Calculated properties

Ti on Hf's site next to a vacancy of Si in HfSiO4 (space group I41/amd) (charge -1, spin 1/2, about C2v symmetry, nucleus: Hf with 8 O at 2.10 to 2.26 Å, 4.78 Å from the atom with the most spin, mean of 2 alike) was studied in HSE06, where its spin-up minus spin-down electron count in the atom's Voronoi cell equals -0.001 electrons and its d-projected spin magnetization within the atom's PAW sphere equals -0.001 electrons.